compound & symmetry & theory & result \\
\hline
WMn$_{4}$Fe & Cmmm, orthorhombic & r2SCAN meta-GGA & magnetic moment 0.43 μB per atom \\
Mg$_{3}$IrO$_{6}$ & R$\bar{3}$, rhombohedral & HSE06 hybrid DFT & computed band gap 2.01 eV \\
3C-SiC & F$\bar{4}$3m, cubic & r2SCAN meta-GGA & magnetic moment 0.00 μB per atom \\
LiMn$_{3}$ & Fm$\bar{3}$m, cubic & r2SCAN meta-GGA & shear modulus 52 GPa; Young's modulus 119 GPa \\